At the DFT (LDA) level, V2MoZrN4 in P-6m2 (remark: doubtful: it includes the strain energy of another functional's geometry) shows a formation enthalpy of -1.4 eV per atom.
According to DFT-r2SCAN, La4WAs2Te in P2/m has a formation enthalpy of -0.8 eV per atom.
At the ωB97X level, HfGeN2O in Cc (ε_biax = -1% in the (001) plane) shows a computed VBM–CBM gap of 9.3 eV.
At the OFR2 level, AuHg2AlSe4 in I-42m (remark: doubtful: it includes the strain energy of another functional's geometry) shows a formation enthalpy of -0.4 eV per atom.
At the DFT-HSE06 level, AlPbSb in P-3m1 (remark: doubtful: it includes the strain energy of another functional's geometry) shows a formation enthalpy of 0.1 eV per atom.
At the PBEsol+DMFT level, TiRh4Zn2Ge in P4/mmm (-2% biaxial strain in the (001) plane) shows a max. long-lived d moment (PM state) of 0.029 μ_B, a largest instantaneous d-shell moment m_inst of 1.539 μ_B and a quasiparticle mass enhancement of 1.095.
At the DFT-r2SCAN level, YGaH4F2 in I4/mmm shows a conduction-band effective mass of 0.85 m0.
At the MACE-MPA-0 (machine-learned potential) level, ordered Sb2SSe0.5Te1.5 in Imm2 (remark: without LO-TO splitting) shows a top zone-centre optical mode of 214 cm⁻¹.
According to evGW@r²SCAN, HgGaCl4 in P-1 has a computed VBM–CBM gap of 5.8 eV.
At the DFT-HSE06 level, ScFe4Ga in F-43m (spin arrangement: tetrahedral) shows a total magnetic moment per atom of 0.0 μB per atom.
At the DFT (LDA) level, La2MnPd3P4 in P-4m2 (remark: not the ground state; doubtful: it includes the strain energy of another functional's geometry) shows a formation enthalpy of -1.0 eV per atom.
At the DFT-PBEsol level, CuGaSi2O6 in R3 shows an average volume per atom of 9 Å3/atom.
At the MGGAC level, Zr2TiCN2 in P3m1 (shear strain of +3.6% between the [0001] and [1-100] directions) shows a computed VBM–CBM gap of 0.0 eV.
According to DFT-PBEsol, CaMn2O5 in Pmmn (+1% uniaxial strain along [001]) has a total magnetic moment per atom of 0.0 μB per atom.
At the DFT-r2SCAN level, YNbSe4 in C2/c (ε_biax = +1.5% in the (100) plane) shows an average volume per atom of 25 Å3/atom.
At the PET-OMat-S (machine-learned potential) level, TaIr2 in Cmmm (-3% uniaxial strain along [100]) shows an average volume per atom of 15 Å3/atom.
At the DFT-HSE06 level, Ga2Al2BAs5 in R3m (-3.6% uniaxial strain along [0001]) shows an average transverse strain of 0.782 %.
According to PBEsol+DMFT, Sc2CrCo9 in P4/mmm has a max. long-lived d moment (PM state) of 0.628 μ_B, a largest instantaneous d-shell moment m_inst of 2.052 μ_B and a quasiparticle mass enhancement of 1.821.
According to DFT-HSE06, Pb4Sn3S6Se in Cm (+1% uniaxial strain along [010]) has a computed VBM–CBM gap of 0.5 eV.
According to r²SCAN+D3(BJ), CH3N3O2Se in P-1 (pressurized to 2 GPa) has a lattice parameter a of 5.562 Å, a cell length b of 5.853 Å, a c-axis lattice parameter of 7.306 Å, a mass per unit volume of 2.638 g/cm^3, an average nearest-neighbor distance ⟨dNN⟩ of 1.265 Å and a minimum distance from N to its nearest neighbors of 1.127 Å.
According to DFT-PBEsol, brookite (TiO2) (shear strain of +1.12% between the [001] and [010] directions) has a computed minimum direct band gap of 2.343 eV. When unstrained TiO2 (brookite, Pbca) is measured, the band gap is 3.3 eV (approximate value).
At the mBEEF level, WPt6Ga in P4/mmm shows an average volume per atom of 15 Å3/atom.
According to DFT-HSE06, CdBH5 in C2/c (on the lattice of ZnBH5) has a computed minimum direct band gap of 4.155 eV and a directionally averaged hole effective mass (harmonic mean) of 0.780 m0.
At the DFT-HSE06 level, LiPt2 in Fd-3m (remark: doubtful) shows a mean density of states in a window of roughly ±0.2 eV centred on EF of 0.273 states/eV per atom.
According to optB86b-vdW, Co3Pt2Ni in P3m1 (on the lattice of Ru3Pt2Ni) has a total magnetic moment per atom of 1.1 μB per atom.
According to DFT-r2SCAN, WNi in Pmma has a computed VBM–CBM gap of 0.0 eV.
According to PBEsol+D3(BJ), Ag2CuSiS2Se2 in C2 has a computed VBM–CBM gap of 0.0 eV.
According to DFT-PBEsol, ordered Ga0.75Al0.25P0.25As0.75 in Pmm2 has an average volume per atom of 22 Å3/atom.
According to DFT-PBEsol, Co3Ge in Fm-3m has a total magnetic moment per atom of 0.9 μB per atom.
At the DFT-PBEsol level, Ta2Fe3Co in R-3m (uud state) shows a mean density of states in a window of roughly ±0.2 eV centred on EF of 1.418 states/eV per atom, a largest atomic spin magnetic moment of 0.723 μ_B and a total energy with respect to the ferromagnetically initialised state of 40.24 meV per Fe atom.
According to DFT-HSE06, ordered MgSn0.75Ge0.25As2 in P1 (-1% uniaxial strain parallel to [001]) has a computed minimum direct band gap of 1.435 eV, a strain-induced change in total energy of 0.222 meV per atom and a uniaxial stress (+ tensile, − compressive) of -0.703 GPa.
According to DFT-HSE06, Sn4SbAs2 in P1 has a mean density of states in a window of roughly ±0.4 eV centred on EF of 0.286 states/eV per atom.